| compound | case | method | remark | shortest adsorbate–surface Ga–N distance [Å] |
|---|---|---|---|---|
| GaMe3 adsorbed on bare cubic TaN(100), distorted | undissociated, 0.65 molecules/nm² | vdW-DF2 | the thin slab distorts; the surface is metastable, as it has a lower form | 2.20 |